Calculations on a pair made of the vacancy and C at a substitutional site (V(Si)–C(Si)) in diamond cubic silicon [Fd-3m] (charge +1, spin 1/2, about C3v symmetry, nucleus: Si with 3 Si at 2.34 to 2.37 Å, 4.34 Å from the atom with the most spin, mean of 3 alike) with PBEsol on HSE06 geometries (remark: sensitive to the k-mesh; rough, as it's sensitive to the k-mesh; the isotropic part lacks core polarization) yield a ²⁹Si a_iso of -6.11 MHz and a ²⁹Si anisotropic HFCC A_aniso (A∥ = A_iso + 2A_aniso) of -1.58 MHz.
Calculations on P on Si's site next to interstitial H in 4H-SiC [P63mc] (4H polytype, charge +1, spin 1/2, on the hexagonal site of Si, about C3v symmetry, nucleus: Si with 4 C at 1.87 to 1.92 Å, 3.15 Å from the atom with the most spin, mean of 6 alike) with DFT-HSE06 (remark: this charge is never the stable one; the isotropic part lacks core polarization) yield a ²⁹Si a_iso of -7.93 MHz and a ²⁹Si anisotropic HFCC A_aniso (A∥ = A_iso + 2A_aniso) of -1.47 MHz.
Calculations on a substitutional As impurity at the Si site (As(Si)) in alpha-quartz silica (charge 0, spin 1/2, about C2 symmetry, nucleus: Si with 4 O at 1.60 to 1.62 Å, 4.55 Å from the atom with the most spin, mean of 2 alike) with DFT-HSE06 (remark: this charge is never the stable one; the isotropic part lacks core polarization) yield a ²⁹Si a_iso of 0.71 MHz and a ²⁹Si anisotropic HFCC A_aniso (A∥ = A_iso + 2A_aniso) of -0.20 MHz.
Calculations on a substitutional Mg impurity at the Si site (Mg(Si)) in beta-silicon nitride (charge 0, spin 1, about Cs symmetry, nucleus: Si with 4 N at 1.72 to 1.74 Å, 1.74 Å from the atom with the most spin) with DD-PBE0 on HSE06 geometries (remark: the isotropic part lacks core polarization) yield a ²⁹Si a_iso of 14.2 MHz and a ²⁹Si anisotropic HFCC A_aniso (A∥ = A_iso + 2A_aniso) of -0.17 MHz.